formula & space group & method & density ρ [g cm⁻³] & energy above the lowest-energy combination of other phases [meV/atom] & atomization energy per atom [eV per atom] & electronic DOS g(E$_F$) [per eV per atom] \\
\hline
Mg$_3$Pd$_3$GeSb$_2$ & P3m1 & r2SCAN & 6.53 & 39 & 3.51 & 0.39 \\